DFT results

Crystal  Symmetry  Case  Functional  Remark  Result
CW2  P-31m, No. 162  Ge diffusion via vacancies, on W's site, paired with a vacancy of W  r2SCAN meta-GGA  not checked against measurements  solute–vacancy binding energy (positive = attractive) 1.53 eV
GaN  -  N(i)-Fe(Ga) pair, charge -1, spin 3/2, about Cs symmetry, nucleus: Ga with 5 N at 1.92 to 2.03 Å, 3.17 Å from the atom with the most spin  PBEsol on HSE06 geometries  the isotropic part lacks core polarization  ⁶⁹Ga isotropic hyperfine coupling 0.02 MHz; anisotropic part (A∥ − a_iso)/2 of the ⁶⁹Ga hyperfine interaction 0.88 MHz
silicon-rich a-SiN:H ([H] = 13 at.%, cell composition Si52N56H16)  -  reaction Si-Si + NH3 → Si-NH2 + H-Si of one molecule with one Si-Si bond, mean over 3 typical bonds  PBE0-D3(BJ) on r2SCAN+rVV10 geometries  barely checked against measurements; the glass is a bond-switching model; probably about 0.2 eV too low, to judge by coupled cluster on molecules; many such bonds gave no path; at some sites a higher saddle may lie on the way  TS energy (relative to the isolated molecule and bare glass) 2.34 eV
HfSSe (S-Hf-Se from the bottom) on SnS2 bilayer with the top layer displaced halfway from the AbC AbC toward the AbC BcA stacking  -  sites lettered from the bottom, anions in capitals, strained to a common lattice  optB86b-vdW  not checked against measurements  electrostatic potential jump from the vacuum below to the vacuum above 34.0 mV
bare TiN(100)  -  reaction W(CO)6 → W(CO)5* + CO* (dissociative adsorption), 1.16 nm² cell  RPBE//r2SCAN+rVV10  not checked against measurements; its electronic state is in doubt  adsorption energy prior to reaction, negative for binding 0.78 eV; ΔE_rxn from the separated reactants to the product 0.27 eV
amorphous oxide of In and Ga in the atomic ratio 3:1  -  In atom (bonded to 5 O; 3.62 Å from the defect) at interstitial H (charge +1; as a hydroxyl; nearest metals Ga at 2.4 Å, In at 2.6 Å, In at 2.7 Å, In at 2.8 Å and In at 3.1 Å)  r2SCAN meta-GGA  not checked against measurements; a learned potential made the glass; without the cell's charged background, about 0.2 eV higher per unit of positive charge; with the core hole its sign may differ  initial-state ΔBE(In 1s) vs. the In mean in the defect-free film -0.03 eV; defect-induced initial-state shift in the In 1s binding energy of the same atom -0.01 eV
the gas-phase oxidative addition RhH(CO)3 + HF → RhH2F(CO)3  -  -  transition-state theory with Eckart tunneling on ωB97M-V//ωB97X-D3(BJ)  this method missed its lab check on rates; may be far slower at low pressure  log₁₀[k∞(100 °C)/(cm³ molec⁻¹ s⁻¹)] -31.7; log₁₀[k∞(200 °C)/(cm³ molec⁻¹ s⁻¹)] -27.8; log₁₀[k∞(300 °C)/(cm³ molec⁻¹ s⁻¹)] -25.2; log₁₀[k∞(400 °C)/(cm³ molec⁻¹ s⁻¹)] -23.3
cubic O3Y2  -  interstitial P (P(i)) diffusion, path: the lowest for long-range travel, charge -1  HSE06 hybrid DFT  not checked against measurements  activation barrier for hopping 1.13 eV
Mo adatom on a free-standing 1H-MoS2 monolayer with two neighbouring V_S2 column vacancies, top and bottom S missing in each  -  at the transition state for passing through  r2SCAN+rVV10  -  distance from the sheet's mid-plane 0.43 Å; Bader charge of Mo 0.77 e; site-projected moment of Mo (Hirshfeld scheme) 0.10 μ_B
O interstitial defect near the HfO2–GaN(0001) interface  -  0.3 Å into the GaN from interface 1, the Ga face, (0001), of GaN against HfO2, bonded to 1 Ga + 1 N at charge 0, bonded to 1 Ga + 2 Hf at charge -2  HISS  one site in one model; the defect moves or rebonds away from this site; its depth differs with its charge; the same calculation in HSE06 missed its lab check  E(0/-2) − EV, with EV of GaN 1.67 eV
orthorhombic antipolar ZrO2 (space group No. 61, Pbca) containing yttrium on 12.5% of its cation sites and charge-balancing oxygen vacancies on 3.12% of its O sites  -  clamped to the polar phase's (001) plane at -2% biaxial strain, in its own lowest orientation, one quasi-random Zr28Y4O62 cell  r2SCAN meta-GGA  not checked against measurements; a more distorted form of the stress-free polar phase is lower  energy relative to the polar orthorhombic Pca2_1 film -45.2 meV per formula unit
single SnSe2 sheet placed on a single polar sheet of CuBiP2Se6  -  √3×√3 on 1×1 cells, rotated by 30°, the polar layer strained to fit, as the polar layer's dipole switches from away from SnSe2 to toward it  HSE06-D3(BJ) on r2SCAN+rVV10 geometries  not checked against measurements; probably too large, from the D3 term  energy difference per unit area (final minus initial) -1.81 meV Å⁻²
an extra Ge atom in amorphous ZrO2  -  Fermi level at mid-gap  PBEsol on r2SCAN geometries  not checked against measurements; a learned potential made the glass  most stable charge state 4 e
amorphous oxide of In and Ga in the atomic ratio 1:1  -  O atom (bonded to 3 In and 1 Ga; 3.85 Å from the defect) at an O vacancy holding two H (charge 0; as two H on metals; the missing O was bonded to 2 In and 2 Ga; nearest metals Ga at 2.2 Å, Ga at 2.2 Å, In at 2.3 Å, In at 2.8 Å and In at 3.4 Å)  r2SCAN meta-GGA  not checked against measurements; a learned potential made the glass; with the core hole its sign may differ  initial-state ΔBE(O 1s) vs. the O mean in the defect-free film -0.10 eV; defect-induced initial-state shift in the O 1s binding energy of the same atom 0.02 eV
amorphous Al2O3 with 7.2 OH groups/nm²  -  C atom (bonded to H, O and 2 C; one of 4 alike) of intact adsorbed Ti(OiPr)4, coverage 0.45 per nm²  r2SCAN on r2SCAN+rVV10 geometries  one small patch, and a learned potential made the glass; the surface is metastable, as it has a lower form; a bond of the surface opens  ground-state QTAIM charge of C 0.52 e; q_Bader(C) with the core hole (hole charge included) -0.55 e; core-hole-induced increase in the adsorbate's Bader electron count (overestimates CT) 0.10; full span of initial-state C 1s XPS shifts within the set of like atoms (highest − lowest) 0.61 eV
4H-SiC (P63mc) with V on 1.56% of the Si sites (7.6×10²⁰ cm⁻³)  -  periodic array of neutral dopants, site beside 4 C (quasi-cubic), at the undoped r2SCAN lattice, site symmetry m, no spin-orbit coupling  TASK on r2SCAN geometries  not checked against measurements; another form is close in energy, and other methods may prefer it  theoretical mean energy of the lowest majority-spin impurity band in the gap above the valence band edge 1.24 eV; theoretical minimum energy of the lowest spin-majority impurity band in the band gap, measured from the valence band maximum 1.21 eV; theoretical upper band edge of the lowest majority-channel dopant band within the bandgap, referenced to the VBM 1.29 eV; occupancy of the lowest majority-spin impurity band in the band gap 100 %; vanadium share of the lowest majority-spin impurity-derived band in the band gap 82 %; localisation on the atoms neighbouring V of the lowest majority-spin in-gap impurity band 5 %